Relaxed structures from a DFT study of the reaction O-VO(OiPr)2* + H → O-VO(OiPr)(OCMe2)* + H2 (hydrogen abstraction by a radical; following O-H* + VO(OiPr)3 → O-VO(OiPr)2* + iPrOH; the grafted V is bonded to one O of the surface) on α-cristobalite SiO2(101) with 4.9 single silanols per nm²

They can include metastable forms and reference structures, such as a clean host or a free molecule. Learned potentials proposed many of the starting structures, and made any amorphous part.

A slab (C6H29O67Si32V), relaxed in r2SCAN+rVV10 with the first 40 atoms held:
135
Lattice="12.8567 0 0 -2.0524 12.6918 0 0 0 25" pbc="T T F"
H 7.08 2.814 6
H 3.353 5.987 6
H -0.375 9.16 6
H 8.755 12.333 6
H 1.73 0.184 6.474
H 10.859 3.357 6.474
H 7.132 6.53 6.474
H 3.405 9.703 6.474
O 5.86 1.102 7.332
O 2.133 4.275 7.332
O 11.262 7.448 7.332
O 7.535 10.621 7.332
Si 6.589 2.542 7.355
Si 2.862 5.715 7.355
Si -0.866 8.888 7.355
Si 8.264 12.061 7.355
Si 2.254 0.295 7.843
O 9.267 0.518 7.774
Si 11.383 3.467 7.843
O 5.539 3.691 7.774
Si 7.656 6.64 7.843
O 1.812 6.864 7.774
Si 3.929 9.813 7.843
O 10.941 10.037 7.774
O 0 2.816 7.898
O 9.129 5.989 7.898
O 5.402 9.162 7.898
O 1.675 12.335 7.898
Si 5.232 0.017 8.345
O 2.383 1.84 8.29
Si 1.505 3.19 8.345
O 11.512 5.013 8.29
Si 10.634 6.363 8.345
O 7.785 8.186 8.29
Si 6.907 9.536 8.345
O 4.058 11.358 8.29
O 7.806 2.577 8.414
O 4.078 5.75 8.414
O 0.351 8.923 8.414
O 9.481 12.096 8.414
Si 9.109 1.721 8.85
Si 10.774 11.238 8.847
O 10.408 2.679 8.863
Si 5.377 4.891 8.855
O 6.68 5.846 8.864
Si 1.649 8.064 8.852
O 2.953 9.019 8.865
O -0.774 12.186 8.866
O 5.255 0.645 9.838
O 1.529 3.839 9.817
O 10.676 7.004 9.823
O 6.925 10.159 9.833
O 10.516 10.663 10.333
O 8.947 1.151 10.351
O 5.191 4.311 10.353
O 1.445 7.493 10.351
O 0.146 2.106 11.223
O 9.224 5.317 11.21
O 1.785 11.631 11.208
Si 4.621 0.36 11.296
Si 0.886 3.547 11.26
Si 10.01 6.732 11.26
O 5.515 8.481 11.279
Si 6.293 9.902 11.294
O -0.164 4.72 11.622
O 8.986 7.926 11.61
O 3.6 1.549 11.693
O 5.281 11.104 11.655
Si 11.059 10.824 11.846
Si 9.439 1.36 11.88
Si 5.682 4.502 11.886
Si 1.938 7.662 11.884
O -0.329 10.162 11.941
O 10.91 0.745 12.129
O 7.162 3.895 12.109
O 3.414 7.051 12.081
O 9.559 2.925 12.266
O 5.791 6.061 12.283
O 2.036 9.219 12.312
Si 1.185 10.589 12.292
O -1.642 12.375 12.266
O 5.775 0.332 12.428
Si 12.466 1.083 12.37
O 2.063 3.589 12.361
Si 8.703 4.288 12.354
O 11.167 6.733 12.392
Si 4.949 7.437 12.388
O 7.471 9.916 12.402
O 8.376 0.6 12.82
Si 3.363 2.724 12.788
O 4.658 3.694 12.845
Si -0.375 5.861 12.751
O 0.903 6.848 12.828
Si 8.779 9.043 12.766
O 10.059 10.033 12.842
Si 5.098 12.24 12.799
O 1.254 11.335 13.725
O -0.146 1.776 13.826
O 8.906 4.999 13.812
O 5.059 8.086 13.869
H 0.77 1.765 14.144
O 2.934 2.133 14.234
H 9.807 4.957 14.162
O -0.717 5.159 14.183
H 8.684 7.371 14.241
H 5.939 8.264 14.22
O 8.493 8.315 14.192
H -0.367 4.272 14.324
O 5.047 11.627 14.29
H 4.453 10.902 14.523
H 6.114 1.797 14.692
H 3.5 1.534 14.752
H -0.872 9.052 14.778
H 0.797 8.533 15.121
V 1.689 11.369 15.443
C -0.202 8.655 15.545
C 5.958 2.017 15.749
O 2.875 10.351 15.713
H 5.237 2.833 15.836
H -0.56 7.665 15.835
O 4.264 0.313 15.868
H 6.909 2.353 16.166
O 0.289 10.882 16.36
H 4.171 12.683 16.4
C 5.483 0.79 16.498
H 10.604 10.122 16.631
C -0.177 9.575 16.752
C -1.545 9.755 17.377
H 0.536 9.198 17.495
H 10.95 8.797 17.753
C 5.177 1.061 17.956
H 4.406 1.828 18.048
H -1.504 10.463 18.204
H 4.831 0.155 18.455
H 6.078 1.41 18.464

A slab (C6H28O67Si32V, net moment 1 μB), relaxed in r2SCAN+rVV10 with the first 40 atoms held:
134
Lattice="12.8567 0 0 -2.0524 12.6918 0 0 0 25" pbc="T T F"
H 7.08 2.814 6
H 3.353 5.987 6
H -0.375 9.16 6
H 8.755 12.333 6
H 1.73 0.184 6.474
H 10.859 3.357 6.474
H 7.132 6.53 6.474
H 3.405 9.703 6.474
O 5.86 1.102 7.332
O 2.133 4.275 7.332
O 11.262 7.448 7.332
O 7.535 10.621 7.332
Si 6.589 2.542 7.355
Si 2.862 5.715 7.355
Si -0.866 8.888 7.355
Si 8.264 12.061 7.355
Si 2.254 0.295 7.843
O 9.267 0.518 7.774
Si 11.383 3.467 7.843
O 5.539 3.691 7.774
Si 7.656 6.64 7.843
O 1.812 6.864 7.774
Si 3.929 9.813 7.843
O 10.941 10.037 7.774
O 0 2.816 7.898
O 9.129 5.989 7.898
O 5.402 9.162 7.898
O 1.675 12.335 7.898
Si 5.232 0.017 8.345
O 2.383 1.84 8.29
Si 1.505 3.19 8.345
O 11.512 5.013 8.29
Si 10.634 6.363 8.345
O 7.785 8.186 8.29
Si 6.907 9.536 8.345
O 4.058 11.358 8.29
O 7.806 2.577 8.414
O 4.078 5.75 8.414
O 0.351 8.923 8.414
O 9.481 12.096 8.414
Si 1.65 8.062 8.848
Si 10.78 11.237 8.85
Si 9.106 1.718 8.859
O 10.407 2.675 8.864
Si 5.379 4.894 8.851
O 6.682 5.849 8.863
O 2.952 9.019 8.863
O -0.777 12.195 8.864
O 5.226 0.701 9.805
O 1.517 3.818 9.83
O 10.667 7.003 9.824
O 6.921 10.185 9.826
O 1.454 7.441 10.324
O 10.583 10.646 10.341
O 8.939 1.151 10.37
O 5.196 4.335 10.354
Si 4.55 0.448 11.249
O 9.231 5.322 11.237
O 5.493 8.509 11.237
O 1.729 11.718 11.176
O 0.06 2.172 11.278
Si 0.855 3.586 11.278
Si 10 6.748 11.262
Si 6.278 9.922 11.278
O 3.552 1.651 11.647
O -0.158 4.804 11.606
O 8.971 7.947 11.594
O 5.25 11.109 11.661
Si 1.948 7.695 11.845
Si 9.4 1.348 11.914
Si 5.67 4.548 11.887
Si 11.098 10.845 11.863
O 7.143 3.933 12.13
O 3.416 7.068 12.094
O 2.089 9.266 12.14
O -0.288 10.235 12.087
O 10.869 0.747 12.199
O -1.667 12.411 12.244
O 5.758 0.471 12.33
O 9.499 2.911 12.308
O 5.806 6.11 12.28
Si 1.27 10.652 12.327
Si 12.431 1.104 12.403
O 2.004 3.615 12.411
Si 8.687 4.303 12.381
O 11.153 6.786 12.398
Si 4.948 7.475 12.368
O 7.454 9.942 12.392
Si -0.37 5.938 12.744
Si 8.773 9.071 12.745
Si 4.986 12.287 12.732
Si 3.34 2.781 12.802
O 4.614 3.782 12.832
O 0.896 6.941 12.823
O 10.054 10.06 12.834
O 8.337 0.551 12.854
O 1.57 11.287 13.741
O 8.909 5.017 13.835
O 5.121 8.183 13.827
O -0.15 1.725 13.886
H 0.78 1.747 14.161
O 3.017 2.156 14.249
H 9.812 4.967 14.178
O -0.711 5.245 14.18
H 8.726 7.42 14.249
H 5.994 8.113 14.231
O 8.471 8.348 14.173
O 4.558 11.61 14.181
H 6.808 2.438 14.414
H -0.226 4.449 14.417
H 4.863 10.711 14.366
H 3.744 1.72 14.769
H -0.575 9.632 14.831
V 2.564 11.737 15.27
C 6.511 2.697 15.431
H 5.701 3.429 15.371
O 4.984 0.849 15.476
H 10.631 11.692 15.471
H 0.876 9.474 15.849
C -0.155 9.815 15.826
H 7.361 3.164 15.931
C -0.261 11.273 16.107
O 0.71 12.034 16.104
H 6.889 0.748 16.233
C 6.056 1.463 16.188
O 3.097 10.576 16.222
C -1.615 11.839 16.369
H -0.771 9.251 16.53
H 0.493 0.207 16.6
H 10.744 11.291 17.172
C 5.599 1.784 17.601
H 4.76 2.483 17.57
H 5.274 0.877 18.114
H 6.408 2.238 18.177

A slab (C6H28O67Si32V, net moment 1 μB), relaxed in r2SCAN+rVV10 with the first 40 atoms held:
134
Lattice="12.8567 0 0 -2.0524 12.6918 0 0 0 25" pbc="T T F"
H 7.08 2.814 6
H 3.353 5.987 6
H -0.375 9.16 6
H 8.755 12.333 6
H 1.73 0.184 6.474
H 10.859 3.357 6.474
H 7.132 6.53 6.474
H 3.405 9.703 6.474
O 5.86 1.102 7.332
O 2.133 4.275 7.332
O 11.262 7.448 7.332
O 7.535 10.621 7.332
Si 6.589 2.542 7.355
Si 2.862 5.715 7.355
Si -0.866 8.888 7.355
Si 8.264 12.061 7.355
Si 2.254 0.295 7.843
O 9.267 0.518 7.774
Si 11.383 3.467 7.843
O 5.539 3.691 7.774
Si 7.656 6.64 7.843
O 1.812 6.864 7.774
Si 3.929 9.813 7.843
O 10.941 10.037 7.774
O 0 2.816 7.898
O 9.129 5.989 7.898
O 5.402 9.162 7.898
O 1.675 12.335 7.898
Si 5.232 0.017 8.345
O 2.383 1.84 8.29
Si 1.505 3.19 8.345
O 11.512 5.013 8.29
Si 10.634 6.363 8.345
O 7.785 8.186 8.29
Si 6.907 9.536 8.345
O 4.058 11.358 8.29
O 7.806 2.577 8.414
O 4.078 5.75 8.414
O 0.351 8.923 8.414
O 9.481 12.096 8.414
Si 1.649 8.062 8.848
Si 10.78 11.237 8.849
Si 9.106 1.718 8.859
O 10.407 2.675 8.864
Si 5.379 4.894 8.851
O 6.681 5.849 8.863
O 2.952 9.019 8.863
O -0.778 12.195 8.864
O 5.228 0.702 9.805
O 1.516 3.817 9.831
O 10.666 7.002 9.824
O 6.922 10.183 9.827
O 1.453 7.441 10.324
O 10.581 10.643 10.339
O 8.939 1.149 10.369
O 5.197 4.334 10.354
Si 4.552 0.446 11.248
O 9.232 5.321 11.239
O 5.498 8.506 11.241
O 1.734 11.715 11.17
O 0.06 2.172 11.281
Si 0.857 3.585 11.281
Si 10.002 6.746 11.264
Si 6.281 9.921 11.28
O 3.553 1.647 11.647
O -0.154 4.804 11.611
O 8.972 7.945 11.597
O 5.252 11.107 11.664
Si 1.952 7.694 11.843
Si 9.402 1.346 11.913
Si 5.672 4.545 11.887
Si 11.102 10.843 11.859
O 7.144 3.929 12.129
O 3.418 7.065 12.088
O 2.094 9.265 12.139
O -0.284 10.232 12.076
O 10.871 0.742 12.195
O -1.663 12.408 12.239
O 5.761 0.471 12.329
O 9.503 2.909 12.306
O 5.808 6.107 12.281
Si 1.274 10.65 12.321
Si 12.432 1.101 12.403
O 2.006 3.611 12.413
Si 8.688 4.299 12.381
O 11.155 6.785 12.398
Si 4.95 7.471 12.368
O 7.459 9.942 12.393
Si -0.366 5.94 12.747
Si 8.777 9.071 12.746
Si 4.988 12.287 12.732
Si 3.342 2.776 12.803
O 4.616 3.778 12.832
O 0.899 6.943 12.823
O 10.06 10.058 12.833
O 8.339 0.55 12.853
O 1.572 11.289 13.734
O 8.908 5.01 13.837
O 5.116 8.176 13.829
O -0.152 1.713 13.889
H 0.777 1.739 14.166
H 9.811 4.959 14.181
O -0.708 5.254 14.186
H 5.985 8.102 14.241
O 8.481 8.35 14.177
O 4.558 11.616 14.183
O 3.019 2.151 14.25
H 8.73 7.422 14.252
H 6.722 2.449 14.404
H -0.203 4.476 14.44
H 4.872 10.723 14.381
H 3.739 1.708 14.774
H -0.697 9.493 14.87
V 2.557 11.712 15.275
H 10.728 11.744 15.309
C 6.466 2.687 15.437
H 5.649 3.413 15.426
O 4.957 0.824 15.509
H 0.913 9.426 15.65
C -0.124 9.724 15.775
H 7.334 3.151 15.909
C -0.261 11.176 16.068
O 0.696 11.955 16.11
H 6.893 0.727 16.186
C 6.052 1.435 16.189
O 3.112 10.54 16.201
C -1.633 11.715 16.286
H -0.587 9.152 16.583
H 0.453 0.032 16.689
H 10.628 11.054 16.916
C 5.652 1.725 17.626
H 4.808 2.418 17.644
H 5.356 0.805 18.133
H 6.481 2.173 18.176

A slab (C6H28O67Si32V, net moment 1 μB), relaxed in r2SCAN+rVV10 with the first 40 atoms held:
134
Lattice="12.8567 0 0 -2.0524 12.6918 0 0 0 25" pbc="T T F"
H 7.08 2.814 6
H 3.353 5.987 6
H -0.375 9.16 6
H 8.755 12.333 6
H 1.73 0.184 6.474
H 10.859 3.357 6.474
H 7.132 6.53 6.474
H 3.405 9.703 6.474
O 5.86 1.102 7.332
O 2.133 4.275 7.332
O 11.262 7.448 7.332
O 7.535 10.621 7.332
Si 6.589 2.542 7.355
Si 2.862 5.715 7.355
Si -0.866 8.888 7.355
Si 8.264 12.061 7.355
Si 2.254 0.295 7.843
O 9.267 0.518 7.774
Si 11.383 3.467 7.843
O 5.539 3.691 7.774
Si 7.656 6.64 7.843
O 1.812 6.864 7.774
Si 3.929 9.813 7.843
O 10.941 10.037 7.774
O 0 2.816 7.898
O 9.129 5.989 7.898
O 5.402 9.162 7.898
O 1.675 12.335 7.898
Si 5.232 0.017 8.345
O 2.383 1.84 8.29
Si 1.505 3.19 8.345
O 11.512 5.013 8.29
Si 10.634 6.363 8.345
O 7.785 8.186 8.29
Si 6.907 9.536 8.345
O 4.058 11.358 8.29
O 7.806 2.577 8.414
O 4.078 5.75 8.414
O 0.351 8.923 8.414
O 9.481 12.096 8.414
Si 10.775 11.238 8.844
Si 9.108 1.721 8.853
O 10.408 2.679 8.863
Si 5.378 4.892 8.854
O 6.681 5.846 8.864
Si 1.649 8.065 8.852
O 2.955 9.016 8.864
O -0.776 12.189 8.866
O 5.252 0.657 9.831
O 1.523 3.832 9.821
O 10.682 7.001 9.823
O 6.932 10.155 9.837
O 1.437 7.491 10.347
O 10.519 10.651 10.325
O 8.952 1.154 10.358
O 5.191 4.319 10.355
O 0.129 2.118 11.247
O 9.241 5.302 11.209
O 1.777 11.638 11.18
Si 4.611 0.363 11.287
Si 0.886 3.551 11.269
Si 10.015 6.722 11.256
O 5.52 8.472 11.273
Si 6.297 9.892 11.296
O -0.154 4.736 11.629
O 8.981 7.91 11.599
O 3.598 1.558 11.691
O 5.286 11.089 11.665
Si 11.08 10.817 11.829
Si 9.433 1.352 11.894
Si 5.678 4.507 11.889
Si 1.939 7.683 11.875
O -0.313 10.161 11.942
O 7.16 3.903 12.109
O 3.408 7.048 12.063
O 10.904 0.742 12.155
O 9.546 2.916 12.292
O 5.788 6.065 12.297
O 2.053 9.237 12.29
Si 1.203 10.619 12.312
O -1.647 12.368 12.253
O 5.78 0.339 12.406
Si 12.465 1.076 12.382
O 2.06 3.588 12.371
Si 8.701 4.286 12.357
O 11.167 6.743 12.395
Si 4.938 7.436 12.382
O 7.475 9.892 12.411
O 8.372 0.582 12.83
Si 3.363 2.723 12.797
O 4.654 3.703 12.844
Si -0.366 5.881 12.751
O 0.9 6.882 12.832
Si 8.794 9.029 12.753
O 10.072 10.026 12.831
Si 5.082 12.232 12.799
O 1.284 11.355 13.718
O 8.902 5.018 13.809
O -0.129 1.726 13.854
O 5.028 8.1 13.86
H 0.797 1.743 14.142
O 2.949 2.141 14.246
H 9.802 4.973 14.16
O -0.713 5.2 14.194
H 8.652 7.336 14.194
H 5.899 8.265 14.234
O 8.583 8.3 14.195
O 4.996 11.619 14.291
H -0.304 4.35 14.386
H -0.991 8.754 14.4
H 4.466 10.836 14.491
H 6.302 1.901 14.572
H 3.551 1.585 14.79
H 0.676 8.884 15.053
C -0.384 8.932 15.295
H 10.195 10.869 15.261
V 1.876 11.493 15.461
C 6.112 2.209 15.601
H 5.384 3.023 15.59
O 4.425 0.506 15.811
O 2.832 10.266 15.809
C -0.772 10.239 15.875
H 7.046 2.59 16.018
H -0.64 8.13 15.994
O 0.055 11.149 16.081
C 10.657 10.502 16.186
H 6.366 0.256 16.446
C 5.608 1.046 16.433
H 10.122 9.594 16.457
H 10.559 11.275 16.945
H 4.474 2.217 17.84
C 5.255 1.454 17.851
H 4.898 0.597 18.424
H 6.132 1.863 18.354

A slab (C6H28O67Si32V, net moment 1 μB), relaxed in r2SCAN+rVV10 with the first 40 atoms held:
134
Lattice="12.8567 0 0 -2.0524 12.6918 0 0 0 25" pbc="T T F"
H 7.08 2.814 6
H 3.353 5.987 6
H -0.375 9.16 6
H 8.755 12.333 6
H 1.73 0.184 6.474
H 10.859 3.357 6.474
H 7.132 6.53 6.474
H 3.405 9.703 6.474
O 5.86 1.102 7.332
O 2.133 4.275 7.332
O 11.262 7.448 7.332
O 7.535 10.621 7.332
Si 6.589 2.542 7.355
Si 2.862 5.715 7.355
Si -0.866 8.888 7.355
Si 8.264 12.061 7.355
Si 2.254 0.295 7.843
O 9.267 0.518 7.774
Si 11.383 3.467 7.843
O 5.539 3.691 7.774
Si 7.656 6.64 7.843
O 1.812 6.864 7.774
Si 3.929 9.813 7.843
O 10.941 10.037 7.774
O 0 2.816 7.898
O 9.129 5.989 7.898
O 5.402 9.162 7.898
O 1.675 12.335 7.898
Si 5.232 0.017 8.345
O 2.383 1.84 8.29
Si 1.505 3.19 8.345
O 11.512 5.013 8.29
Si 10.634 6.363 8.345
O 7.785 8.186 8.29
Si 6.907 9.536 8.345
O 4.058 11.358 8.29
O 7.806 2.577 8.414
O 4.078 5.75 8.414
O 0.351 8.923 8.414
O 9.481 12.096 8.414
Si 10.774 11.238 8.845
Si 9.109 1.721 8.852
O 10.408 2.679 8.862
Si 5.377 4.891 8.854
O 6.681 5.846 8.864
Si 1.649 8.065 8.852
O 2.955 9.016 8.864
O -0.775 12.187 8.866
O 5.254 0.65 9.835
O 1.527 3.837 9.818
O 10.681 7.001 9.824
O 6.932 10.152 9.838
O 1.436 7.493 10.347
O 10.513 10.656 10.328
O 8.953 1.153 10.356
O 5.19 4.315 10.353
O 0.14 2.106 11.227
O 9.238 5.303 11.208
O 1.786 11.625 11.187
Si 4.617 0.352 11.293
Si 0.889 3.542 11.262
Si 10.017 6.721 11.257
O 5.526 8.471 11.284
Si 6.303 9.892 11.3
O -0.16 4.718 11.626
O 8.986 7.91 11.608
O 3.602 1.545 11.697
O 5.294 11.091 11.67
Si 11.079 10.818 11.831
Si 9.438 1.354 11.889
Si 5.677 4.501 11.888
Si 1.939 7.674 11.876
O -0.316 10.153 11.924
O 10.911 0.743 12.144
O 7.16 3.897 12.106
O 3.41 7.043 12.057
O 9.552 2.918 12.286
O 5.788 6.059 12.294
O 2.043 9.225 12.307
Si 1.195 10.609 12.312
O -1.64 12.369 12.255
O 5.781 0.325 12.418
Si 12.471 1.076 12.372
O 2.063 3.582 12.364
Si 8.7 4.284 12.354
O 11.172 6.733 12.393
Si 4.938 7.431 12.385
O 7.482 9.892 12.413
Si -0.365 5.864 12.748
O 8.378 0.587 12.827
Si 3.363 2.715 12.795
O 4.654 3.695 12.843
O 0.905 6.859 12.827
Si 8.803 9.032 12.758
O 10.081 10.025 12.839
Si 5.093 12.231 12.807
O 1.245 11.349 13.72
O -0.126 1.752 13.833
O 8.899 5.013 13.808
O 5.015 8.079 13.869
H 0.799 1.758 14.128
O 2.938 2.138 14.244
H 9.801 4.971 14.157
O -0.708 5.181 14.191
H 8.642 7.343 14.204
H 5.875 8.321 14.225
O 8.595 8.308 14.204
H -0.681 8.769 14.267
O 5.032 11.626 14.301
H -0.333 4.309 14.357
H 4.434 10.905 14.546
H 6.241 1.847 14.573
H 3.52 1.564 14.787
H 0.855 8.718 15.167
C -0.228 8.77 15.267
V 1.862 11.455 15.452
C 6.055 2.173 15.597
H 5.332 2.991 15.575
H 10.101 9.634 15.734
O 2.898 10.268 15.718
O 4.367 0.469 15.839
H -0.614 7.882 15.772
C -0.674 10.008 15.947
H 6.992 2.556 16.005
O 0.084 10.985 16.109
C 10.788 10.094 16.447
H 6.308 0.24 16.486
C 5.549 1.028 16.452
H 10.51 11.124 16.656
H 10.714 9.508 17.37
H 4.401 2.224 17.825
C 5.189 1.469 17.858
H 6.062 1.901 18.35
H 4.84 0.625 18.454

A slab (C6H28O67Si32V, net moment 1 μB), relaxed in r2SCAN+rVV10 with the first 40 atoms held:
134
Lattice="12.8567 0 0 -2.0524 12.6918 0 0 0 25" pbc="T T F"
H 7.08 2.814 6
H 3.353 5.987 6
H -0.375 9.16 6
H 8.755 12.333 6
H 1.73 0.184 6.474
H 10.859 3.357 6.474
H 7.132 6.53 6.474
H 3.405 9.703 6.474
O 5.86 1.102 7.332
O 2.133 4.275 7.332
O 11.262 7.448 7.332
O 7.535 10.621 7.332
Si 6.589 2.542 7.355
Si 2.862 5.715 7.355
Si -0.866 8.888 7.355
Si 8.264 12.061 7.355
Si 2.254 0.294 7.843
O 9.266 0.518 7.774
Si 11.383 3.467 7.843
O 5.539 3.691 7.774
Si 7.656 6.64 7.843
O 1.812 6.864 7.774
Si 3.929 9.813 7.843
O 10.942 10.037 7.774
O 0 2.816 7.898
O 9.129 5.989 7.898
O 5.402 9.162 7.898
O 1.675 12.335 7.898
Si 5.232 0.017 8.345
O 2.383 1.84 8.29
Si 1.505 3.19 8.345
O 11.512 5.013 8.29
Si 10.634 6.363 8.345
O 7.785 8.186 8.29
Si 6.907 9.536 8.345
O 4.058 11.358 8.29
O 7.806 2.577 8.414
O 4.078 5.75 8.414
O 0.351 8.923 8.414
O 9.48 12.096 8.414
Si 10.774 11.238 8.845
Si 9.109 1.721 8.853
O 10.408 2.679 8.863
Si 5.377 4.891 8.855
O 6.681 5.846 8.864
Si 1.649 8.065 8.852
O 2.955 9.016 8.865
O -0.775 12.187 8.867
O 5.256 0.652 9.834
O 1.527 3.837 9.817
O 10.682 7.001 9.824
O 6.933 10.153 9.838
O 1.437 7.492 10.348
O 10.511 10.656 10.328
O 8.953 1.155 10.358
O 5.189 4.317 10.354
O 0.144 2.105 11.228
O 9.242 5.3 11.208
O 1.791 11.624 11.185
Si 4.62 0.352 11.292
Si 0.891 3.541 11.262
Si 10.02 6.719 11.258
O 5.531 8.468 11.282
Si 6.305 9.89 11.3
O -0.159 4.716 11.629
O 8.988 7.906 11.61
O 3.602 1.543 11.698
O 5.295 11.087 11.672
Si 11.081 10.817 11.829
Si 9.44 1.353 11.891
Si 5.679 4.5 11.888
Si 1.941 7.673 11.876
O -0.314 10.153 11.918
O 10.913 0.743 12.144
O 7.162 3.896 12.102
O 3.412 7.044 12.057
O 9.552 2.916 12.291
O 5.789 6.057 12.298
O 2.044 9.224 12.306
Si 1.197 10.608 12.308
O -1.638 12.367 12.255
O 5.784 0.326 12.415
Si 12.474 1.075 12.372
O 2.066 3.582 12.363
Si 8.701 4.283 12.354
O 11.175 6.732 12.394
Si 4.941 7.431 12.385
O 7.486 9.891 12.412
Si -0.363 5.863 12.749
O 8.381 0.583 12.828
Si 3.365 2.715 12.795
O 4.658 3.691 12.844
O 0.908 6.858 12.828
Si 8.806 9.031 12.758
O 10.085 10.022 12.839
Si 5.094 12.23 12.807
O 1.244 11.347 13.716
O -0.121 1.748 13.835
O 8.895 5.015 13.807
O 5.02 8.084 13.867
H 0.804 1.758 14.127
O 2.938 2.139 14.244
H 9.794 4.968 14.162
O -0.703 5.181 14.194
H 8.642 7.341 14.202
H 5.883 8.31 14.226
O 8.597 8.306 14.205
H -0.665 8.766 14.266
O 5.026 11.624 14.301
H -0.329 4.308 14.357
H 4.439 10.893 14.537
H 6.241 1.871 14.601
H 3.522 1.565 14.787
H 0.865 8.719 15.174
C -0.218 8.765 15.269
V 1.851 11.455 15.451
C 6.05 2.174 15.631
H 5.323 2.99 15.623
H 10.103 9.632 15.73
O 2.882 10.269 15.732
O 4.361 0.469 15.833
H -0.602 7.873 15.769
C -0.674 9.999 15.951
H 6.984 2.552 16.051
O 0.075 10.985 16.108
H 6.303 0.219 16.469
C 5.545 1.008 16.459
C 10.791 10.07 16.457
H 10.512 11.092 16.698
H 10.716 9.453 17.359
C 5.189 1.41 17.877
H 4.407 2.172 17.867
H 4.831 0.55 18.446
H 6.065 1.818 18.384
